- monoclinic Ni3PdPt4Sn4 intermetallic (Cm, #8): DFT-r2SCAN average nearest-neighbor distance around Pd (CN = 11) 2.873 Å, average nearest-neighbor distance around Ni (CN = 11) 2.844 Å